When the BaZrIr (100) surface [P4/nmm] (14.0 Å film) is calculated with hybrid DFT (HSE06), the work function Φ is 2.62 eV.
We ran DFT-PBEsol on a (010) slab of InSn5 (about 14 Å thick ({110} on the underlying tetragonal axes), with Ge for the outermost Sn) and found that its work function Φ is 4.51 eV.
We ran DFT-PBEsol on the Ir2ZnGa (110) surface [P4/mmm] (12.7 Å film) and found that its work function Φ is 5.19 eV.
When the V2Ru (001) surface [Cmcm] (10.5 Å film) is calculated with DFT-PBEsol, the work function Φ is 4.78 eV.
We ran HISS on the AgInBi (001) surface [Immm] (5.9 Å film) and found that its work function Φ is 4.29 eV.
When the (11-20) surface of CoPt2Ni2Si4 [P3m1] (3.9 Å film) is calculated with DFT (r2SCAN), the work function Φ is 4.78 eV.
When the Ta4In (001) surface [I4/m] (6.9 Å film) is calculated with r2SCAN+SOC, the work function Φ is 3.66 eV.
We ran DFT-PBEsol on the Ta4CoAl (110) surface [P4/mcc] (8.8 Å film) and found that its work function Φ is 3.99 eV.